Relaxed structures from a DFT study of the reaction OH* + aniline → NHPh* + H2O (surface group's replacement) on amorphous InGaZnO4 with 6.9 OH per nm²

They can include metastable forms, forms that only their symmetry keeps from distorting, and reference structures, such as a clean host or a free molecule. Many lattices were held, and may come from another functional. Learned potentials proposed many of the starting structures, and made any amorphous part.

A slab (12 Ga, 14 H, 12 In, 55 O and 12 Zn atoms), relaxed in r2SCAN+rVV10 with the first 49 atoms held:
105
Lattice="10.829 0 0 0.3179 10.7511 0 0 0 30" pbc="T T F"
H 6.159 1.301 6.038
H 9.985 6.903 6
O 6.706 1.677 6.732
H 1.832 8.44 6.737
O 10.09 6.826 6.95
O 8.868 9.608 7.05
H 6.772 5.285 7.134
O 2.513 8.651 7.381
H 3.297 10.146 7.561
Zn 3.717 7.121 7.902
Zn 6.086 3.032 8.03
O 6.423 4.947 7.963
O 2.601 5.678 8.016
In 7.698 0.346 8.124
Zn 0.766 6.134 8.088
Ga 9.493 8.29 8.071
O 3.888 10.652 8.162
O 5.386 7.717 8.442
O 4.489 2.702 9.114
O 0.259 7.92 9.051
O 1.716 3.176 9.243
Zn 1.709 9.127 9.236
Ga 4.83 9.322 9.173
O 7.258 2.042 9.269
In 2.622 1.39 9.402
H 9.552 5.044 9.396
O 10.501 5.272 9.447
O 8.415 7.617 9.45
O 6.345 10.305 9.376
In 3.377 4.463 9.578
In 6.727 6.307 9.645
O 9.246 10.39 9.787
O 0.994 0.127 9.881
O 3.435 8.628 10.243
In 5.629 1.426 10.6
O 8.09 4.944 10.619
O 4.987 5.459 10.582
Ga 10.218 0.599 10.681
O 9.913 2.411 10.734
Zn 8.079 2.971 10.749
In 10.23 7.105 10.838
In 7.68 9.351 10.783
In 0.573 3.853 10.89
O 3.678 0.929 11.12
O 2.184 5.177 11.183
Zn 4.381 7.154 11.381
O 6.286 7.765 11.385
O 6.467 2.804 11.964
Zn 2.419 8.978 11.968
O 0.557 8.511 11.887
O 6.579 0.07 11.979
O 1.542 2.361 12.124
O 10.408 5.538 12.218
Zn 5.669 4.573 12.292
Ga 8.681 4.981 12.44
O 9.956 0.343 12.533
O 8.758 8.307 12.486
Ga 2.895 1.189 12.875
O 3.303 7.323 12.904
Ga 7.089 7.535 13.074
Ga 10.279 9.335 13.113
O 8.906 3.294 13.198
O 7.178 5.705 13.225
In 2.3 5.438 13.283
O 3.05 10.104 13.328
In 10.755 2.178 13.456
In 6.55 1.26 13.609
O 4.264 4.618 13.666
O 4.454 1.65 13.899
O 6.007 8.426 14.232
Zn 4.093 8.614 14.176
O 1.627 1.324 14.466
O 0.966 4.073 14.533
Ga 4.738 3.251 14.773
O 1.324 6.616 14.828
O 10.775 9.596 14.877
O 6.61 2.947 15.041
Ga 8.413 3.39 15.009
O 7.44 0.014 15.052
Zn 1.885 10.284 15.22
H 1.858 7.294 15.3
O 9.74 2.131 15.465
O 9.119 4.997 15.529
Zn 9.218 0.318 15.743
Ga 6.896 9.236 15.653
Ga 0.213 5.384 15.753
O 2.905 8.685 15.759
O 8.241 8.016 15.942
In 1.505 2.564 16.105
O 3.632 3.198 16.298
Zn 10.222 8.468 16.377
H 3.477 8.85 16.526
Ga 8.494 6.349 16.684
H 3.659 4.006 16.827
O 5.557 9.537 16.851
O 1.434 0.687 17.039
O 10.337 6.683 17.005
H 5.494 10.467 17.093
O 0.988 4.301 17.184
O 10.031 10.153 17.42
H 0.64 0.437 17.537
O 7.199 5.803 17.801
H 0.576 4.39 18.049
H 7.323 4.893 18.087
H 9.382 10.106 18.129

A slab (6 C, 12 Ga, 19 H, 12 In, 1 N, 54 O and 12 Zn atoms), relaxed in r2SCAN+rVV10 with the first 49 atoms held:
116
Lattice="10.829 0 0 0.3179 10.7511 0 0 0 30" pbc="T T F"
H 6.159 1.301 6.038
H 9.985 6.903 6
O 6.706 1.677 6.732
H 1.831 8.44 6.737
O 10.09 6.826 6.95
O 8.868 9.608 7.05
H 6.772 5.285 7.134
O 2.513 8.651 7.381
H 3.297 10.146 7.561
Zn 3.717 7.121 7.902
Zn 6.086 3.032 8.03
O 6.423 4.947 7.963
O 2.601 5.678 8.016
In 7.698 0.346 8.124
Zn 0.766 6.134 8.088
Ga 9.493 8.29 8.071
O 3.888 10.652 8.162
O 5.386 7.717 8.442
O 4.489 2.702 9.114
O 0.259 7.92 9.051
O 1.716 3.176 9.243
Zn 1.709 9.127 9.236
Ga 4.83 9.322 9.173
O 7.258 2.042 9.269
In 2.622 1.39 9.402
H 9.552 5.044 9.396
O 10.501 5.272 9.447
O 6.345 10.305 9.376
O 8.415 7.617 9.45
In 3.377 4.463 9.578
In 6.727 6.307 9.645
O 9.246 10.389 9.787
O 0.994 0.127 9.881
O 3.435 8.629 10.243
In 5.629 1.426 10.6
O 8.09 4.944 10.619
O 4.987 5.459 10.582
Ga 10.218 0.599 10.681
O 9.913 2.411 10.734
Zn 8.079 2.971 10.749
In 10.23 7.105 10.838
In 7.68 9.351 10.783
In 0.573 3.853 10.89
O 3.678 0.929 11.12
O 2.184 5.177 11.183
Zn 4.381 7.154 11.381
O 6.287 7.765 11.385
O 6.467 2.804 11.964
Zn 2.419 8.977 11.968
O 0.559 8.509 11.889
O 6.586 0.071 11.977
O 1.538 2.36 12.13
O 10.403 5.531 12.217
Zn 5.667 4.572 12.292
O 9.958 0.346 12.534
Ga 8.677 4.967 12.453
O 8.761 8.312 12.485
Ga 2.898 1.193 12.873
O 3.307 7.324 12.908
Ga 7.094 7.538 13.075
Ga 10.282 9.34 13.113
O 8.902 3.282 13.222
O 7.171 5.709 13.221
In 2.303 5.439 13.285
O 3.042 10.106 13.331
In 10.757 2.178 13.469
In 6.571 1.277 13.596
O 4.254 4.605 13.654
O 4.468 1.644 13.866
O 6.012 8.445 14.231
Zn 4.099 8.619 14.166
O 1.635 1.336 14.479
O 0.999 4.078 14.548
Ga 4.736 3.24 14.761
O 1.309 6.637 14.822
O 10.8 9.616 14.872
O 7.458 0.036 15.05
O 6.604 2.957 15.016
Ga 8.412 3.379 15.049
Zn 1.909 10.296 15.217
H 1.865 7.289 15.302
O 9.755 2.133 15.485
O 9.13 5.019 15.471
Ga 6.939 9.248 15.628
Zn 9.232 0.323 15.767
Ga 0.223 5.38 15.751
O 8.288 8.013 15.841
O 2.938 8.703 15.77
In 1.53 2.573 16.123
O 3.631 3.195 16.268
Zn 10.269 8.454 16.337
H 3.498 8.861 16.545
Ga 8.507 6.361 16.618
O 10.333 6.679 17.004
O 5.707 9.443 16.961
O 1.472 0.692 17.065
H 4.109 3.185 17.111
O 0.901 4.268 17.198
H 5.657 10.361 17.251
O 10.035 10.117 17.425
H 0.681 0.443 17.568
N 7.135 5.817 17.746
H 8.862 3.784 17.751
H 6.367 6.463 17.879
C 7.851 3.522 18.058
H 0.503 4.372 18.066
C 6.865 4.527 18.129
H 9.37 10.02 18.113
H 8.367 1.474 18.35
C 7.571 2.211 18.419
C 5.6 4.153 18.631
H 4.83 4.914 18.737
C 6.312 1.848 18.885
C 5.339 2.841 19.007
H 6.103 0.829 19.195
H 4.362 2.591 19.415

A slab (6 C, 12 Ga, 19 H, 12 In, 1 N, 54 O and 12 Zn atoms), relaxed in r2SCAN+rVV10 with the first 49 atoms held:
116
Lattice="10.829 0 0 0.3179 10.7511 0 0 0 30" pbc="T T F"
H 6.159 1.301 6.038
H 9.985 6.903 6
O 6.706 1.677 6.732
H 1.831 8.44 6.737
O 10.09 6.826 6.95
O 8.868 9.608 7.05
H 6.772 5.285 7.134
O 2.513 8.651 7.381
H 3.297 10.146 7.561
Zn 3.717 7.121 7.902
Zn 6.086 3.032 8.03
O 6.423 4.947 7.963
O 2.601 5.678 8.016
In 7.698 0.346 8.124
Zn 0.766 6.134 8.088
Ga 9.493 8.29 8.071
O 3.888 10.652 8.162
O 5.386 7.717 8.442
O 4.489 2.702 9.114
O 0.259 7.92 9.051
O 1.716 3.176 9.243
Zn 1.709 9.127 9.236
Ga 4.83 9.322 9.173
O 7.258 2.042 9.269
In 2.622 1.39 9.402
H 9.552 5.044 9.396
O 10.501 5.272 9.447
O 6.345 10.305 9.376
O 8.415 7.617 9.45
In 3.377 4.463 9.578
In 6.727 6.307 9.645
O 9.246 10.389 9.787
O 0.994 0.127 9.881
O 3.435 8.629 10.243
In 5.629 1.426 10.6
O 8.09 4.944 10.619
O 4.987 5.459 10.582
Ga 10.218 0.599 10.681
O 9.913 2.411 10.734
Zn 8.079 2.971 10.749
In 10.23 7.105 10.838
In 7.68 9.351 10.783
In 0.573 3.853 10.89
O 3.678 0.929 11.12
O 2.184 5.177 11.183
Zn 4.381 7.154 11.381
O 6.287 7.765 11.385
O 6.467 2.804 11.964
Zn 2.419 8.977 11.968
O 0.558 8.515 11.882
O 6.582 0.071 11.98
O 1.54 2.363 12.125
O 10.406 5.536 12.216
Zn 5.662 4.566 12.301
Ga 8.677 4.982 12.442
O 9.953 0.346 12.531
O 8.759 8.305 12.482
Ga 2.898 1.192 12.874
O 3.312 7.321 12.913
Ga 7.09 7.536 13.076
Ga 10.275 9.338 13.105
O 8.911 3.305 13.215
O 7.172 5.706 13.229
In 2.303 5.43 13.274
O 3.055 10.105 13.324
In 10.752 2.178 13.458
In 6.55 1.255 13.616
O 4.263 4.608 13.681
O 4.457 1.652 13.896
O 6.013 8.425 14.243
Zn 4.102 8.624 14.179
O 1.626 1.327 14.461
O 0.996 4.072 14.534
Ga 4.734 3.241 14.801
O 1.286 6.627 14.784
O 10.775 9.61 14.864
O 6.614 2.947 15.038
Ga 8.417 3.398 15.03
O 7.757 10.745 15.053
H 1.805 7.33 15.237
Zn 1.879 10.295 15.207
O 9.739 2.131 15.466
O 9.124 5.016 15.54
Zn 9.211 0.324 15.748
Ga 0.227 5.366 15.738
O 2.867 8.69 15.725
Ga 6.926 9.203 15.669
H 3.672 6.172 15.776
H 6.08 5.83 15.911
O 8.273 7.964 15.906
In 1.525 2.547 16.113
O 3.633 3.132 16.322
Zn 10.256 8.466 16.343
H 3.379 8.762 16.544
Ga 8.591 6.351 16.748
C 5.505 5.937 16.834
C 4.135 6.137 16.757
H 3.705 3.936 16.864
O 5.651 9.471 16.938
O 1.422 0.664 17.036
O 10.423 6.694 17.015
O 0.905 4.241 17.184
H 5.566 10.403 17.165
O 10.008 10.132 17.414
H 0.627 0.423 17.537
H 2.291 6.455 17.836
C 3.361 6.29 17.906
H 0.443 4.284 18.026
N 7.523 5.759 18.143
C 6.153 5.915 18.081
H 9.34 10.075 18.104
H 7.896 5.822 19.08
C 3.996 6.236 19.145
C 5.366 6.048 19.236
H 3.415 6.358 20.055
H 5.851 6.029 20.209

A slab (6 C, 12 Ga, 19 H, 12 In, 1 N, 54 O and 12 Zn atoms), relaxed in r2SCAN+rVV10 with the first 49 atoms held:
116
Lattice="10.829 0 0 0.3179 10.7511 0 0 0 30" pbc="T T F"
H 6.159 1.301 6.038
H 9.985 6.903 6
O 6.706 1.677 6.732
H 1.831 8.44 6.737
O 10.09 6.826 6.95
O 8.868 9.608 7.05
H 6.772 5.285 7.134
O 2.513 8.651 7.381
H 3.297 10.146 7.561
Zn 3.717 7.121 7.902
Zn 6.086 3.032 8.03
O 6.423 4.947 7.963
O 2.601 5.678 8.016
In 7.698 0.346 8.124
Zn 0.766 6.134 8.088
Ga 9.493 8.29 8.071
O 3.888 10.652 8.162
O 5.386 7.717 8.442
O 4.489 2.702 9.114
O 0.259 7.92 9.051
O 1.716 3.176 9.243
Zn 1.709 9.127 9.236
Ga 4.83 9.322 9.173
O 7.258 2.042 9.269
In 2.622 1.39 9.402
H 9.552 5.044 9.396
O 10.501 5.272 9.447
O 6.345 10.305 9.376
O 8.415 7.617 9.45
In 3.377 4.463 9.578
In 6.727 6.307 9.645
O 9.246 10.389 9.787
O 0.994 0.127 9.881
O 3.435 8.629 10.243
In 5.629 1.426 10.6
O 8.09 4.944 10.619
O 4.987 5.459 10.582
Ga 10.218 0.599 10.681
O 9.913 2.411 10.734
Zn 8.079 2.971 10.749
In 10.23 7.105 10.838
In 7.68 9.351 10.783
In 0.573 3.853 10.89
O 3.678 0.929 11.12
O 2.184 5.177 11.183
Zn 4.381 7.154 11.381
O 6.287 7.765 11.385
O 6.467 2.804 11.964
Zn 2.419 8.977 11.968
O 0.555 8.515 11.888
O 6.58 0.07 11.976
O 1.543 2.358 12.123
O 10.407 5.536 12.215
Zn 5.663 4.57 12.292
Ga 8.681 4.981 12.441
O 9.961 0.344 12.536
O 8.756 8.304 12.496
Ga 2.9 1.188 12.877
O 3.31 7.323 12.908
Ga 7.084 7.53 13.07
Ga 10.277 9.337 13.118
O 8.903 3.288 13.192
O 7.173 5.702 13.221
In 2.304 5.437 13.288
O 3.052 10.101 13.332
In 10.76 2.183 13.459
In 6.571 1.274 13.598
O 4.264 4.608 13.666
O 4.469 1.646 13.888
Zn 4.096 8.612 14.183
O 6.016 8.41 14.251
O 1.628 1.325 14.468
O 0.983 4.077 14.528
Ga 4.74 3.244 14.779
O 1.298 6.633 14.808
O 10.763 9.589 14.889
O 7.485 0.001 15.004
O 6.618 2.949 15.05
Ga 8.419 3.413 15.004
Zn 1.879 10.286 15.218
H 1.842 7.297 15.291
O 9.741 2.153 15.47
O 9.124 5.043 15.469
Ga 6.894 9.273 15.644
Zn 9.239 0.337 15.747
Ga 0.209 5.393 15.738
O 2.885 8.675 15.746
In 1.522 2.573 16.106
O 8.173 8.034 16.111
O 3.638 3.139 16.29
Zn 10.199 8.476 16.399
H 3.43 8.81 16.535
Ga 8.492 6.325 16.714
O 5.549 9.729 16.796
H 5.425 10.685 16.818
O 1.435 0.687 17.037
H 3.814 3.81 16.974
O 10.326 6.686 17.008
O 0.911 4.28 17.171
O 10.026 10.171 17.431
H 0.646 0.445 17.547
N 7.364 5.37 17.839
H 7.599 4.387 17.909
H 0.53 4.39 18.046
H 6.182 7.761 17.951
H 9.362 10.132 18.127
C 6.056 5.622 18.206
C 5.542 6.927 18.216
H 5.586 3.56 18.645
C 5.204 4.579 18.616
C 4.229 7.173 18.587
H 3.877 8.201 18.599
C 3.889 4.84 18.995
C 3.382 6.136 18.969
H 3.261 4.014 19.321
H 2.354 6.337 19.251

A slab (6 C, 12 Ga, 19 H, 12 In, 1 N, 54 O and 12 Zn atoms), relaxed in r2SCAN+rVV10 with the first 49 atoms held:
116
Lattice="10.829 0 0 0.3179 10.7511 0 0 0 30" pbc="T T F"
H 6.159 1.301 6.038
H 9.985 6.903 6
O 6.706 1.677 6.732
H 1.832 8.44 6.737
O 10.09 6.826 6.95
O 8.868 9.608 7.05
H 6.772 5.285 7.134
O 2.513 8.651 7.381
H 3.297 10.146 7.561
Zn 3.717 7.121 7.902
Zn 6.086 3.032 8.03
O 6.423 4.947 7.963
O 2.601 5.678 8.016
In 7.698 0.346 8.124
Zn 0.766 6.134 8.088
Ga 9.493 8.29 8.071
O 3.888 10.652 8.162
O 5.386 7.717 8.442
O 4.489 2.702 9.114
O 0.259 7.92 9.051
O 1.716 3.176 9.243
Zn 1.709 9.127 9.236
Ga 4.83 9.322 9.173
O 7.258 2.042 9.269
In 2.622 1.39 9.402
H 9.552 5.044 9.396
O 10.501 5.272 9.447
O 8.415 7.617 9.45
O 6.345 10.305 9.376
In 3.377 4.463 9.578
In 6.727 6.307 9.645
O 9.246 10.39 9.787
O 0.994 0.127 9.881
O 3.435 8.628 10.243
In 5.629 1.426 10.6
O 8.09 4.944 10.619
O 4.987 5.459 10.582
Ga 10.218 0.599 10.681
O 9.913 2.411 10.734
Zn 8.079 2.971 10.749
In 10.23 7.105 10.838
In 7.68 9.351 10.783
In 0.573 3.853 10.89
O 3.678 0.929 11.12
O 2.184 5.177 11.183
Zn 4.381 7.154 11.381
O 6.286 7.765 11.385
O 6.467 2.804 11.964
Zn 2.419 8.978 11.968
O 0.559 8.51 11.888
O 6.585 0.071 11.977
O 1.538 2.362 12.13
O 10.403 5.531 12.218
Zn 5.667 4.572 12.292
O 9.958 0.347 12.535
Ga 8.677 4.966 12.453
O 8.761 8.311 12.487
Ga 2.899 1.193 12.873
O 3.307 7.324 12.908
Ga 7.094 7.538 13.075
Ga 10.283 9.34 13.112
O 8.901 3.281 13.223
O 7.171 5.708 13.222
In 2.303 5.438 13.285
O 3.041 10.106 13.331
In 10.758 2.18 13.471
In 6.573 1.278 13.596
O 4.253 4.604 13.655
O 4.469 1.643 13.866
O 6.011 8.444 14.231
Zn 4.098 8.62 14.165
O 1.636 1.337 14.479
O 0.996 4.078 14.548
Ga 4.735 3.239 14.761
O 1.308 6.637 14.822
O 10.797 9.615 14.873
O 6.603 2.957 15.017
O 7.456 0.037 15.05
Ga 8.411 3.379 15.05
Zn 1.906 10.295 15.218
H 1.865 7.289 15.301
O 9.756 2.133 15.485
O 9.129 5.02 15.47
Ga 6.935 9.249 15.628
Zn 9.23 0.323 15.764
Ga 0.221 5.38 15.75
O 2.937 8.702 15.769
O 8.283 8.016 15.85
In 1.528 2.573 16.124
O 3.63 3.19 16.268
Zn 10.265 8.455 16.338
H 3.499 8.862 16.542
Ga 8.503 6.361 16.62
O 10.33 6.679 17.003
O 5.7 9.451 16.957
O 1.468 0.689 17.062
H 4.109 3.188 17.111
O 0.902 4.27 17.198
H 5.641 10.373 17.234
O 10.032 10.119 17.425
H 0.678 0.438 17.565
H 8.872 3.788 17.746
N 7.133 5.81 17.745
H 6.362 6.452 17.879
C 7.863 3.519 18.052
H 0.503 4.376 18.066
C 6.87 4.518 18.127
H 9.366 10.021 18.111
H 8.39 1.473 18.335
C 7.59 2.205 18.408
C 5.608 4.135 18.628
H 4.832 4.889 18.737
C 6.333 1.832 18.872
C 5.355 2.819 18.999
H 6.13 0.81 19.174
H 4.379 2.561 19.405

A slab (6 C, 12 Ga, 19 H, 12 In, 1 N, 54 O and 12 Zn atoms), relaxed in r2SCAN+rVV10 with the first 49 atoms held:
116
Lattice="10.829 0 0 0.3179 10.7511 0 0 0 30" pbc="T T F"
H 6.159 1.301 6.038
H 9.985 6.903 6
O 6.706 1.677 6.732
H 1.832 8.44 6.737
O 10.09 6.826 6.95
O 8.868 9.608 7.05
H 6.772 5.285 7.134
O 2.513 8.651 7.381
H 3.297 10.146 7.561
Zn 3.717 7.121 7.902
Zn 6.086 3.032 8.03
O 6.423 4.947 7.963
O 2.601 5.678 8.016
In 7.698 0.346 8.124
Zn 0.766 6.134 8.088
Ga 9.493 8.29 8.071
O 3.888 10.652 8.162
O 5.386 7.717 8.442
O 4.489 2.702 9.114
O 0.259 7.92 9.051
O 1.716 3.176 9.243
Zn 1.709 9.127 9.236
Ga 4.83 9.322 9.173
O 7.258 2.042 9.269
In 2.622 1.39 9.402
H 9.552 5.044 9.396
O 10.501 5.272 9.447
O 8.415 7.617 9.45
O 6.345 10.305 9.376
In 3.377 4.463 9.578
In 6.727 6.307 9.645
O 9.246 10.39 9.787
O 0.994 0.127 9.881
O 3.435 8.628 10.243
In 5.629 1.426 10.6
O 8.09 4.944 10.619
O 4.987 5.459 10.582
Ga 10.218 0.599 10.681
O 9.913 2.411 10.734
Zn 8.079 2.971 10.749
In 10.23 7.105 10.838
In 7.68 9.351 10.783
In 0.573 3.853 10.89
O 3.678 0.929 11.12
O 2.184 5.177 11.183
Zn 4.381 7.154 11.381
O 6.286 7.765 11.385
O 6.467 2.804 11.964
Zn 2.419 8.978 11.968
O 0.583 8.498 11.896
O 6.565 0.073 11.969
O 1.553 2.374 12.121
O 10.403 5.52 12.218
Zn 5.698 4.597 12.281
Ga 8.677 4.959 12.442
O 8.805 8.317 12.369
O 9.987 0.347 12.526
Ga 2.923 1.244 12.871
O 3.316 7.346 12.922
Ga 10.273 9.331 13.103
O 8.904 3.271 13.222
O 7.169 5.695 13.207
Ga 7.215 7.55 13.198
In 2.333 5.404 13.265
O 3 10.128 13.371
In 10.767 2.169 13.461
In 6.621 1.295 13.57
O 4.279 4.596 13.649
O 4.497 1.632 13.892
Zn 4.212 8.773 13.882
O 5.995 8.619 14.169
O 1.697 1.393 14.467
O 0.975 4.059 14.521
Ga 4.767 3.238 14.764
O 1.412 6.555 14.805
O 10.802 9.635 14.834
O 7.594 0.029 14.921
Ga 8.449 3.342 15.049
O 8.209 7.781 15.015
O 6.633 2.942 15.052
Zn 1.868 10.377 15.171
H 1.9 7.27 15.268
O 9.799 2.109 15.486
Ga 7.12 9.236 15.513
O 9.168 4.934 15.579
Ga 0.242 5.377 15.721
Zn 9.298 0.28 15.804
In 1.527 2.62 16.12
O 2.204 8.706 16.163
O 3.661 3.222 16.285
Ga 8.571 6.543 16.307
Zn 10.985 8.529 16.486
H 6.149 1.157 16.787
H 3.745 4 16.85
O 10.347 6.798 16.836
H 2.747 8.85 16.947
O 1.479 0.786 17.083
O 1.019 4.375 17.201
N 6.551 9.299 17.288
O 10.204 10.089 17.42
O 7.242 6.407 17.54
H 0.67 0.538 17.56
C 6.626 0.904 17.727
H 6.606 8.377 17.719
H 0.498 4.389 18.009
H 9.56 9.999 18.136
C 7.019 10.306 18.12
H 7.072 2.94 18.179
H 7.513 5.883 18.3
C 7.15 1.91 18.523
C 7.596 10.024 19.374
H 7.647 8.99 19.709
C 7.744 1.619 19.75
C 7.786 0.294 20.172
H 8.149 2.409 20.374
H 8.228 0.044 21.132
